Ru6 V5 Zn1 (010) [Cmmm], 12.6 Å thick layer by r2SCAN+SOC => surface energy σ 2.85 J m-2
LuPb2 [I4/mmm], (101) surface, 3.6 Å film by PBEsol => surface energy σ 0.73 J m-2
P1 Rb1 Zn1 (11-20) [P63/mmc], 8.1 Å thick layer by optPBE-vdW (remark: doubtful: it includes the strain energy of another functional's geometry) => surface energy σ 0.49 J m-2
TiNi4P2 [P42/mnm], (001) surface, 3.5 Å film by r2SCAN+rVV10 => surface energy σ 2.26 J m-2
ZrNiGe half-Heusler (110), 8.2 Å thick layer by r2SCAN => surface energy σ 2.27 J m-2
calcium carbonate-IIIb (001), 12.4 Å thick layer by HISS (remark: doubtful: it includes the strain energy of another functional's geometry) => surface energy σ 0.44 J m-2; vs lab value: CaCO3 (R-3c): surface energy 0.23 J/m² (experimental)
Co1 Si2 W1 Zr1 (100) [I-4m2], 3.7 Å thick layer by SevenNet-0 (machine-learned potential) => surface energy σ 2.22 J m-2
Ca2AgAuAs2 [P-6m2], (11-20) surface, 4.4 Å film by PBEsol => surface energy σ 0.91 J m-2
Sr2InNbO6 [P21/c], (010) surface, 5.8 Å film by HISS (remark: doubtful: it includes the strain energy of another functional's geometry) => surface energy σ 1.07 J m-2
Al3 Ru6 Ta1 Ti2 (10-10) [P-3m1], 7.4 Å thick layer by PET-OMat-S (machine-learned potential) => surface energy σ 2.66 J m-2
Ag1 Br4 H2 Rb1 (010) [I222], 12.1 Å thick layer by r2SCAN (remark: doubtful: the cells may differ in a second way, such as a distortion that only some of them made, so their differences needn't come from the stated change) => surface energy σ 0.08 J m-2
Co1 Fe5 Pt4 (110) [Pmmm], 8.6 Å thick layer by PET-OMat-S (machine-learned potential) => surface energy σ 1.81 J m-2